compound; space group; system; method; result
Al2 Pt9 W1; P4/mmm, #123; neutral Pt vacancy, 2e site (0, 0.5, 0.5), under Pt-rich conditions; r2SCAN; "unrelaxed formation energy 1.73 eV; change of net moment 0.0 μB"
Ca3 Ir4 Si4(2 1 1); I-43m, #217; Si termination above 2 Si and, on the other side, CaIrSi termination above 2 Ir; r2SCAN; "mean surface energy 1.58 J/m²; mean tensile surface stress averaged over directions 0.8 N/m"